{"compound": "gas-phase dissociation GeMe3(acac)⁻ → GeMe2(acac)⁻ (rearranged) + CH3", "system": "acac: acetylacetonato", "method": "ωB97M-V//ωB97X-D3(BJ)", "remark": "not checked against measurements; the ion is at best metastable", "dissociation energy D_0 [eV]": 1.13}
{"compound": "gas-phase reaction RhF⁻ → Rh⁻ + F", "method": "ωB97M-V//ωB97X-D3(BJ)", "remark": "not checked against measurements; unsure, as CCSD(T) disagrees; a ground state's spin is unsure; an atom's spin-orbit lowering may be too small", "dissociation energy D_0 [eV]": 4.31}
{"compound": "gas-phase dissociation SiMeF⁺ → SiF⁺ + CH3", "method": "ωB97M-V//ωB97X-D3(BJ)", "remark": "not checked against measurements", "dissociation energy D_0 [eV]": 1.65}
{"compound": "gas-phase reaction Si(SiH3)F2⁻ → SiF2 + SiH3⁻", "method": "ωB97M-V//ωB97X-D3(BJ)", "remark": "not checked against measurements", "dissociation energy D_0 [eV]": 1.65}
{"compound": "gas-phase dissociation SiH2MeCl⁻ → SiH2Cl⁻ + CH3", "method": "ωB97M-V//ωB97X-D3(BJ)", "remark": "not checked against measurements; the ion is at best metastable", "dissociation energy D_0 [eV]": 1.42}
{"compound": "the gas-phase dissociation Hf(CH2tBu)Cl3⁻ → HfCl3⁻ + CH2tBu", "method": "ωB97M-V//ωB97X-D3(BJ)", "remark": "not checked against measurements", "dissociation energy D_0 [eV]": 2.79}
{"compound": "gas-phase dissociation AlH2(NMe2)⁺ → AlH2 + NMe2⁺", "method": "ωB97M-V//ωB97X-D3(BJ)", "remark": "not checked against measurements; a ground state's spin is unsure; the ion is taken intact, though it has a lower isomer", "dissociation energy D_0 [eV]": 4.83}
{"compound": "the gas-phase dissociation SnCl2(OMe)⁺ → SnCl(OMe)⁺ + Cl", "method": "ωB97M-V//ωB97X-D3(BJ)", "remark": "not checked against measurements", "dissociation energy D_0 [eV]": 2.76}
{"compound": "gas-phase dissociation Ru(PhEt)⁺ → Ru + PhEt⁺", "system": "PhEt: ethylbenzene", "method": "ωB97M-V//ωB97X-D3(BJ)", "remark": "not checked against measurements; an atom's spin-orbit lowering may be too small", "dissociation energy D_0 [eV]": 4.55}
{"compound": "the gas-phase dissociation BF2(NH2)⁺ → BF2 + NH2⁺", "method": "ωB97M-V//ωB97X-D3(BJ)", "remark": "not checked against measurements", "dissociation energy D_0 [eV]": 6.06}
{"compound": "gas-phase dissociation BMeEt⁺ → BEt + CH3⁺", "method": "ωB97M-V//ωB97X-D3(BJ)", "remark": "not checked against measurements", "dissociation energy D_0 [eV]": 7.11}
{"compound": "the gas-phase dissociation BF2Cl⁺ → BFCl⁺ + F", "method": "ωB97M-V//ωB97X-D3(BJ)", "remark": "not checked against measurements", "dissociation energy D_0 [eV]": 2.55}
{"compound": "gas-phase dissociation AsH2(NMe2)⁺ → AsH2⁺ + NMe2", "method": "ωB97M-V//ωB97X-D3(BJ)", "remark": "not checked against measurements", "dissociation energy D_0 [eV]": 3.80}
{"compound": "the gas-phase dissociation CF2ClBr⁺ → CF2Cl⁺ + Br", "method": "ωB97M-V//ωB97X-D3(BJ)", "remark": "not checked against measurements", "dissociation energy D_0 [eV]": 0.15}
{"compound": "reaction GaCl2(NH3)⁺(g) → GaCl2(g) + NH3⁺(g)", "method": "ωB97M-V//ωB97X-D3(BJ)", "remark": "not checked against measurements", "dissociation energy D_0 [eV]": 4.39}
{"compound": "the gas-phase dissociation ZnEt(NHMe)⁻ → ZnEt⁻ + NHMe", "method": "ωB97M-V//ωB97X-D3(BJ)", "remark": "not checked against measurements; the ion is at best metastable", "dissociation energy D_0 [eV]": 2.00}